crystal; space group; theory; remark; top zone-centre optical mode [cm⁻¹]
TaNbW2C3; R3m; PBEsol; without LO-TO splitting; 703